Ba3 Ca1 Cu1 in #221 / DFT-r2SCAN / wavelength of the reflectance dip: 440 nm / reflectance R(λ_dip): 35 %
Y4IrIn3 in P4/mmm / DFT-r2SCAN / wavelength of the reflectance dip: 590 nm / reflectance R(λ_dip): 49 %